Simulation summary

- Y5ScPd6 (Immm): r2SCAN electrons per atom (filled shells, Y 4d) 2.0, band centre from the Fermi level (filled shells, Y 4d) -2.49 eV, electrons per atom (filled shells, Sc 3d) 1.6, band centre from the Fermi level (filled shells, Sc 3d) -2.26 eV, electrons per atom (filled shells, Pd 4d) 9.3, band centre from the Fermi level (filled shells, Pd 4d) -3.48 eV
- ScPd6Ge (Amm2): r2SCAN electrons per atom (filled shells, Ge 4p) 2.7, band centre from the Fermi level (filled shells, Ge 4p) -4.27 eV
- Bi2AuO5 (P4/ncc): r2SCAN electrons per atom (filled shells, Bi 6s) 1.7, band centre from the Fermi level (filled shells, Bi 6s) -8.71 eV, electrons per atom (filled shells, Bi 6p) 1.2, band centre from the Fermi level (filled shells, Bi 6p) -4.10 eV, electrons per atom (filled shells, Au 5d) 8.7, band centre from the Fermi level (filled shells, Au 5d) -4.72 eV
- Al1 Au4 In1 (C2/m): r2SCAN electrons per atom (filled shells, Al 3p) 2.3, band centre from the Fermi level (filled shells, Al 3p) -4.36 eV
- Gd3N2S (P-3m1): r2SCAN electrons per atom (filled shells, Gd 5d) 1.6, band centre from the Fermi level (filled shells, Gd 5d) -3.51 eV, electrons per atom (filled shells, Gd 4f) 7.1, band centre from the Fermi level (filled shells, Gd 4f) -5.32 eV, electrons per atom (filled shells, N 2p) 4.1, band centre from the Fermi level (filled shells, N 2p) -3.45 eV
- Ir1 Mg1 Nd2 O6 (P2_1/c): r2SCAN electrons per atom (filled shells, Nd 5d) 1.2, band centre from the valence band top (filled shells, Nd 5d) -4.26 eV, electrons per atom (filled shells, Ir 5d) 6.7, band centre from the valence band top (filled shells, Ir 5d) -3.49 eV, electrons per atom (filled shells, O 2p) 5.0, band centre from the valence band top (filled shells, O 2p) -3.82 eV
- Ca2MgAg3Ga4 (P-4m2): r2SCAN electrons per atom (filled shells, Ag 4d) 9.7, band centre from the Fermi level (filled shells, Ag 4d) -5.34 eV, electrons per atom (filled shells, Ga 4s) 1.5, band centre from the Fermi level (filled shells, Ga 4s) -6.19 eV, electrons per atom (filled shells, Ga 4p) 2.7, band centre from the Fermi level (filled shells, Ga 4p) -2.36 eV
- Ga1 La3 Ni1 (C2/m): r2SCAN electrons per atom (filled shells, Ga 4s) 1.1, band centre from the Fermi level (filled shells, Ga 4s) -6.13 eV, electrons per atom (filled shells, Ga 4p) 2.1, band centre from the Fermi level (filled shells, Ga 4p) -1.69 eV
- La3 Sb1 Te2 (C2/c): r²SCAN+rVV10 electrons per atom (filled shells, La 5d) 2.1, electrons per atom (filled shells, La 4f) 0.2, band centre from the Fermi level (filled shells, La 4f) -2.02 eV, electrons per atom (filled shells, Sb 5s) 1.5, band centre from the Fermi level (filled shells, Sb 5s) -9.38 eV, electrons per atom (filled shells, Sb 5p) 3.7
- K12O3SI4 (Im-3m): r²SCAN+rVV10 electrons per atom (filled shells, K 3p) 6.0, band centre from the valence band top (filled shells, K 3p) -14.00 eV, electrons per atom (filled shells, O 2p) 5.4, band centre from the valence band top (filled shells, O 2p) -0.44 eV, electrons per atom (filled shells, S 3p) 5.4, band centre from the valence band top (filled shells, S 3p) -0.74 eV
- Ag2CuAlO4 (P2/m): r²SCAN+U electrons per atom (filled shells, O 2p) 5.1, band centre from the valence band top (filled shells, O 2p) -3.77 eV
- MnCoB (Fmmm): r2SCAN electrons per atom (filled shells, Mn 3d) 5.8, band centre from the Fermi level (filled shells, Mn 3d) -2.96 eV, electrons per atom (filled shells, Co 3d) 7.7, band centre from the Fermi level (filled shells, Co 3d) -2.80 eV, electrons per atom (filled shells, B 2p) 2.8, band centre from the Fermi level (filled shells, B 2p) -5.00 eV